First-principles data

| crystal | space group | case | functional | result |
|---|---|---|---|---|
| Hf₅Ge₃ (hafnium germanide) | P6₃/mcm | lead dopant on a hafnium site (Pb(Hf)) (8-fold site), 1 in 20 | rSCAN | electronic density of states near the Fermi level (within about 0.4 eV) 0.495 states/eV per atom |
| Ta2PtAl3 | R-3m | neutral Ta vacancy, 24-atom cell | HISS | electronic density of states near the Fermi level (within about 0.4 eV) 0.316 states/eV per atom |
| Fe₃SnC (iron tin carbide) | Pm-3m | lead dopant on a tin site (Pb(Sn)), 1 in 8 | HSE06 | electronic density of states near the Fermi level (within about 0.4 eV) 0.299 states/eV per atom; spin polarization ratio near the Fermi energy -72.73 %; total magnetization of the cell 68.69 μ_B; largest on-site spin moment 2.938 μ_B |
| LaPdGeN | P4/nmm | O substituting for N, 1 in 8 | r2SCAN | electronic density of states near the Fermi level (within about 0.4 eV) 0.372 states/eV per atom |